A Mo interstitial defect in monoclinic hafnium(IV) oxide (charge -1, spin 1/2, about C1 symmetry, nucleus: Mo with 5 O at 2.12 to 2.36 Å and 3 Hf at 2.53 to 2.82 Å, part of the defect and with the most spin) was studied in r2SCAN on HSE06 geometries, where its integrated spin magnetization in the atom's Voronoi volume equals 0.860 electrons. gaseous TaI (name: tantalum monoiodide) was studied in ωB97M-V//ωB97X-D3(BJ) (remark: the singlet is spin-contaminated, so the true gap may differ much; a ground state's spin is unsure), where its E(singlet) − E(quintet) equals 0.19 eV. Within rev-vdW-DF2//r2SCAN+rVV10, the reaction Ru(tmm)(CO)3 → Ru(tmm)(CO)2* + CO (Ru(tmm)(CO)3 = tricarbonyl(trimethylenemethane)ruthenium) on TiN(111), with a full layer of F in the places of the next N (0.93 nm² cell) (remark: r2SCAN+rVV10 missed its lab check on barriers; a higher saddle may lie on the way) is found to have a transition-state energy relative to the adsorbed state of 1.89 eV and a TS energy relative to separated reactants of 1.59 eV. 5-atom Ag cluster on H-passivated Si(111) with one H per surface Si atom (lowest-energy structure lying parallel to the surface) was studied in r2SCAN+rVV10 (remark: the flat form isn't level), where its r_min(Ag-Ag) within the cluster equals 2.67 Å, its shortest distance to a surface H atom equals 1.90 Å, its overall charge state of the cluster from Bader charge analysis equals 0.12 e, its net Hirshfeld spin moment of the cluster equals 0.6 μ_B and its energy to detach the cluster from the support with its shape held frozen (positive if bound) equals 1.54 eV. Random vacancies on the Ni sublattice of nickel monoaluminide (NiAl) (space group Pm-3m, cubic) (6.1 defects per 100 lattice sites, i.e. 12% of the Ni sublattice) was studied in GGA-PBEsol, where its N(E_F) equals 0.39 states/(eV atom). wurtzite GaN doped with 33.3% Lu on the cation sites (stress-free, one Ga32Lu16N48 SQS, homogeneous ferroelectric reversal along the path through the layered-hexagonal nonpolar reference) was studied in LDA (remark: the same calculation in r2SCAN+rVV10 missed its lab check; real films switch at far lower fields), where its intrinsic E_c from the steepest slope of the path (forward) equals 21.0 MV/cm and its backward intrinsic coercive field (maximum-slope estimate from the switching path) equals 21.0 MV/cm. cubic columbium carbide (r2SCAN lattice parameters and atomic positions) was studied in GGA-PBEsol, where its resistivity–mean free path product, constant-λ approximation equals 7.18 ×10⁻¹⁶ Ω m². substitutional As at the Ni site 0.1 Å below the Ni/Si-terminated NiSi(010) surface (lattice constants ordered b < a < c, arsenic displaced from the site upon relaxation) was studied in rev-vdW-DF2, where its As height above the topmost atoms of the clean surface equals 0.77 Å, its Δr(As) relative to the lattice site equals 1.27 Å, its As–Si nearest-neighbour distance equals 2.43 Å, its As–Ni nearest-neighbour distance equals 2.44 Å, its Bader charge of the arsenic atom equals -0.33 e and its maximum host-atom displacement Δr_max equals 1.00 Å. Within HISS, O vacancy with 2 added Cl atoms near the amorphous Al2O3/amorphous InGaZnO4 interface (in the amorphous Al2O3, 0.6 Å away from interface 1) (remark: one site in one model; not checked against measurements) is found to have a total detachment energy of 2 Cl to free atoms at unchanged charge state 0 of 7.62 eV. Within r²SCAN, a complex of a H interstitial defect and a H interstitial defect in gallium monoarsenide (GaAs) (charge 0, Cs but nearly D2d symmetry, local vibrational mode: the 2nd highest of 4, mainly a rattling of the whole H2 molecule) is found to have a deuterium isotope shift of the vibrational frequency in the harmonic approximation (both defect H atoms replaced by D) of -205.9 cm^-1 and a harmonic isotopic frequency ratio ω_H/ω_D (D substituted at both H sites of the defect) of 1.407. Interstitial H at the intrinsic stacking fault on (111) in SiC (space group F-43m) (charge +1) was studied in HSE06 on r2SCAN geometries (VASP) (remark: not checked against measurements; uncertain by about 0.01 eV from the potential step across the fault), where its minimum segregation energy over sites in the planar fault, for the side of the polar fault on which the defect has the lower energy, negative if bound to the fault equals 0.032 eV and its minimum segregation energy over sites near the planar fault, for the side of the polar fault on which the defect has the lower energy, negative if bound to the fault equals -0.018 eV. An In atom (bonded to 5 O at 2.04 to 2.18 Å) in In-Zn-O in the amorphous phase (In:Zn at. ratio 2:1) (pristine, quenched model 1) was studied in r²SCAN (remark: such values missed their lab check, which had only other elements; a learned potential made the glass), where its ¹¹⁵In NQCC (C_Q) equals 275 MHz and its quadrupole asymmetry parameter η equals 0.54. Within harmonic transition-state theory on rev-vdW-DF2, the reaction CH3C(CH)CC(CH2)CH3* + O* → CH3C(CH)CC(CH)CH3* + OH* on Ru(10-11) (remark: this method missed its lab check on barriers) is found to have a base-10 logarithm of the per-site forward rate constant in s⁻¹ at 200 °C and unit coverages of -0.9, a base-10 logarithm of the per-site forward rate constant in s⁻¹ at 300 °C and unit coverages of 1.6, a base-10 logarithm of the per-site forward rate constant in s⁻¹ at 400 °C and unit coverages of 3.4 and a log10 of the reverse rate coefficient in s⁻¹ per surface site at 300 °C, for unit coverages of the reacting species of 2.7. the gas-phase dissociative ionization e⁻ + NEtMe2 → CH2NMe2 + CH3⁺ + 2 e⁻ (parent molecule: ethyldimethylamine) was studied in ωB97M-V//ωB97X-D3(BJ), where its E_th (thermochemical, 0 K) equals 13.13 eV. Within a collision-limit estimate on PBE0-D3(BJ), the gas-phase reaction HfCp2(OiPr)2 → HfCp2(OiPr) + OiPr (remark: not checked against measurements) is found to have an upper-bound log10 k(p→∞) at 200 °C, with k in s⁻¹ of -24.3, an upper-bound log10 k(p→∞) at 300 °C, with k in s⁻¹ of -16.4 and an upper-bound log10 k(p→∞) at 400 °C, with k in s⁻¹ of -10.9. Within HSE06 on r2SCAN geometries, an In atom (bonded to 5 O at 2.02 to 2.54 Å) in amorphous indium gallium zinc oxide with an atomic ratio of In:Ga:Zn = 3:2:1 (pristine, quenched model 2) (remark: such values missed their lab check, which had only other elements; a learned potential made the glass) is found to have a ¹¹⁵In NQCC (C_Q) of 253 MHz. platinum triiodide (PtI3) (space group C2/c, monoclinic) was studied in RPBE//rev-vdW-DF2 (remark: not checked against measurements), where its Gibbs energy of formation, harmonic approximation, 200 °C, I2 pressure 1 bar, from solid Pt equals 0.188 eV per atom, its Gibbs energy of formation, harmonic approximation, 300 °C, I2 pressure 1 bar, from solid Pt equals 0.247 eV per atom and its Gibbs energy of formation, harmonic approximation, 400 °C, I2 pressure 1 bar, from solid Pt equals 0.306 eV per atom. Within ωB97M-V//ωB97X-D3(BJ), the gas-phase dissociative ionization e⁻ + InH(OMe)2 → In(OMe)2 + H⁺ + 2 e⁻ (remark: not checked against measurements) is found to have an E_th (thermochemical, 0 K) of 16.37 eV. the reaction Hacac* → acac* + H* on Ir(211) (Hacac: acetylacetone (enol), acac: acetylacetonate) was studied in RPBE//rev-vdW-DF2 (remark: not checked against measurements), where its ΔE_r (each adsorbed species calculated separately) equals -0.67 eV. a free-standing (100) film of 2 cation layers cut from polar orthorhombic (Pca21) ZrO2 (polar axis c, with 2 H2O taken up on each face per 26 Å² cell) was studied in HSE06 on r2SCAN+rVV10 geometries (remark: not checked against measurements; sensitive to the arrangement of H), where its magnitude of the vacuum-level step across the film equals 0.00 eV. gaseous Ta(O)Me2⁻ (singlet, anion of: dimethyloxotantalum) was studied in PBE0-D3(BJ)//ωB97X-D3(BJ), where its singlet–triplet splitting ΔE_ST (triplet minus singlet, no ZPE) equals 0.32 eV. A surface O atom (bonded to 2 H and In; donating an H bond to O; 0.2 Å above the adsorbate-free surface's top heavy atom) beside intact adsorbed SiHCl3 on amorphous InGaZnO4 with 6.9 OH groups/nm² (adsorbate coverage of 0.86 per nm²) was studied in r2SCAN on r2SCAN+rVV10 geometries (remark: one small patch, and a learned potential made the glass; the surface is metastable, as it has a lower form; at best metastable, as a reacted form is lower; a bond of the surface opens), where its O Bader charge (ground state) equals -1.32 e and its Bader charge on O in the core-hole state, including the charge of the hole equals -0.83 e. The reaction O-H* + MoO2Cl2 → O-MoO2Cl* + HCl at a full inhibitor layer of aniline (bound by aniline + OH* → C6H6N* + H2O; 2.7 per nm²), less one molecule per cell, on amorphous MoO3 with 4.1 OH per nm² (a model of molybdenum's native oxide) (1.46 nm² cell) was studied in HSE06-D3(BJ)//r2SCAN+rVV10 (remark: not checked against measurements; a structure isn't fully relaxed; from a constrained structure, not a true saddle; one patch of a glass that a learned potential made), where its transition-state energy relative to the adsorbed state equals 1.12 eV. Within ωB97M-V//PBE0-D3(BJ), the gas-phase reaction Ir(EtCp)(chd) + NH3 → Ir(NH2)(chd) + EtCpH (chd: 1,3-cyclohexadiene) (remark: not checked against measurements) is found to have a reaction enthalpy at 298 K of 203.4 kJ mol⁻¹, a ΔG (298 K, 1 bar) of 189 kJ mol⁻¹, a ΔG (500 K, 1 bar) of 178 kJ mol⁻¹ and a ΔG (700 K, 1 bar) of 167 kJ mol⁻¹. the reaction SiHF2-SiH3 + H2O (Si-Si cleavage, aqueous, Si cluster model) (+3 explicit H2O, pure H2O, associative) was studied in ωB97M-V/SMD//B3LYP-D4 (remark: this method missed its lab check; the change with temperature is unreliable), where its largest free energy barrier at 80 °C measured from the reactants or any preceding minimum equals 92.9 kJ mol⁻¹, its log10 of the pseudo-first-order Eyring rate constant per bond in s⁻¹ at 80 °C in pure water equals -0.9, its largest free energy barrier at 160 °C measured from the reactants or any preceding minimum equals 106.0 kJ mol⁻¹ and its log10 of the pseudo-first-order Eyring rate constant per bond in s⁻¹ at 160 °C in pure water equals 0.2. One CH4 molecule in silicon (amorphous, hydrogenated, 10 at.% H, cell formula H12Si108) (bottleneck site of one cell, centred 0.84 Å from the nearest atom of the original gas-free glass, encircled by 11 Si ring atoms, nearest contact hydrogen to hydrogen at 1.86 Å) was studied in PBE0-D3(BJ) on r2SCAN+rVV10 geometries (remark: not checked against measurements; a learned potential made the glass), where its E_a for permeation (highest transition state on the easiest route through the glass vs. the free gas) equals 3.06 eV and its E_TS − E_min for diffusion (TS: highest point of the easiest path through the glass, min: lowest-energy site) equals 2.59 eV. the gas-phase ion-pair formation e⁻ + SnMe2I → SnMe2⁺ + I⁻ + e⁻ was studied in CCSD(T)//ωB97X-D3(BJ) (remark: not checked against measurements), where its E_th (thermochemical, 0 K) equals 6.57 eV. An inhibitor layer of octylphosphonic acid (bound by OctPO3H2 + OH* → PC8H18O3* + H2O) on methyl-terminated amorphous SiO2 with residual OH (2.8 Si-CH3 and 1.4 OH per nm²), a model of SiOCH (slab cell with a surface area of 1.45 nm²) was studied in optB88-vdW//r2SCAN+rVV10 (remark: r2SCAN+rVV10 missed its lab check on layers' densities and losses; another form might fill its gaps; one patch of a glass that a learned potential made; the slab may have a lower form), where its saturation coverage θ_sat (filled until no sites remain or further molecules gain over 0.7 eV less than the first) equals 0.7 molecules per nm². A Rh self-interstitial in Rh2Si (space group Pnma, orthorhombic) was studied in RPBE (remark: the same calculation in r2SCAN missed its lab check on diffusion in compounds), where its activation energy for migration along [100] equals 0.53 eV, its diffusion activation energy Q along the a axis, defect formation plus migration, stoichiometric composition at 300 °C equals 4.34 eV, its migration barrier along b equals 0.30 eV, its activation energy Q for diffusion ∥ b, defect formation energy plus migration barrier, stoichiometric compound at 300 °C equals 4.11 eV, its E_m along c equals 0.52 eV and its E_a of diffusion along [001], formation energy included, stoichiometric material at 300 °C equals 4.33 eV. Within ωB97X-D3(BJ), gaseous WOBr3 (name: tribromooxotungsten) is found to have a Hirshfeld charge on W of 0.54 e, a Hirshfeld charge on O of -0.27 e, a minimum Hirshfeld atomic charge q(Br) of -0.10 e, a maximum Hirshfeld atomic charge q_max(Br) of -0.07 e, a Hirshfeld ρ_s(W) of 0.75 and a Hirshfeld ρ_s(O) of -0.01. Within CCSD(T)//ωB97X-D3(BJ), gaseous BBrI (name: bromoiodoboron) (remark: not checked against measurements) is found to have a vertical ionization energy of 8.02 eV, an adiabatic electron affinity of 1.85 eV and a vertical electron detachment energy of the anion of 2.65 eV. the aqueous cleavage of the Si-H bond of Si(SiH3)(CH3)(OH)-H (a cluster model of silicon with carbon) by F⁻ (3 further explicit waters, etchant at 1 mol/L, associative path) was studied in ωB97M-V/C-PCM//B3LYP-D4 (remark: this method missed its lab check; the change with temperature is unreliable), where its log10 of the per-bond transition state theory rate in s⁻¹ at 80 °C in 1 M etchant equals 0.2.